With DD-RSH-CAM, we obtain for B on Sc's site in ScAl7N8 in Cm (an ordered alloy) a shortest B–N separation, defect charge +1 of 1.53 Å and an off-center displacement of B (charge state +1) of 0.45 Å.